DFT results

C22H19NOSe in P1, at 3 GPa
functional: rVV10
lowest zone-centre optic mode frequency (negative when imaginary): 41.27 cm-1

trigonal Cr3NbCN3 in P3m1
functional: DFT (PBEsol)
formation energy: -0.6 eV per atom

tetragonal ZrTi2GeO8 in I-42m
functional: r2SCAN meta-GGA
cell volume per atom: 10 Å^3/atom

orthorhombic ZnPt in Pmmn
functional: DFT (PBEsol)
density of electronic states g(E) within roughly 0.4 eV on either side of the Fermi level: 0.361 states/eV per atom
Voigt–Reuss–Hill shear modulus: 55.80 GPa
VRH-averaged elastic modulus E: 152.6 GPa
Poisson's ratio (Voigt–Reuss–Hill average): 0.367
longitudinal acoustic velocity (polycrystalline average): 4.195 km s⁻¹
polycrystalline transverse sound velocity: 1.922 km s⁻¹

orthorhombic Cu5Au in Pmmn
functional: r2SCAN meta-GGA
distance from Au to its farthest first-shell neighbor: 2.648 Å

orthorhombic Pd2Ta2GeSi in Pmc21
functional: vdW-DF2
density of electronic states g(E) within roughly 0.4 eV on either side of the Fermi level: 0.567 states/eV per atom

ordered GeSe0.5Te0.5, 2D form
functional: vdW-DF-cx
remark: doubtful
conduction band minimum below the vacuum level: 3.6 eV

orthorhombic Hg3BeSTe3 in Amm2
functional: r2SCAN meta-GGA
remark: doubtful: the gap is so narrow that the bands may be crossed or inverted
calculated lowest direct bandgap: 0.021 eV

tetragonal Au4MgP2 in P42/mnm
functional: HSE06 hybrid DFT
density of electronic states g(E) within roughly 0.4 eV on either side of the Fermi level: 0.127 states/eV per atom

hexagonal SnNa6S4 in P63mc
functional: r2SCAN meta-GGA
crystallographic density Dx: 2.357 g/cm³
nearest-neighbor distance averaged over all atoms: 2.717 Å
unit-cell edge length a: 9.462 Å
c: 6.994 Å
mean distance between the tin site and the 4 closest atoms: 2.717 Å

orthorhombic KCsAs3 in Fmmm
functional: DFT (PBEsol)
remark: without LO-TO splitting
ω_max(Γ): 283 cm-1

MgCd4Zn3S8 in P3m1
functional: HSE06 hybrid DFT
calculated electronic band gap: 2.4 eV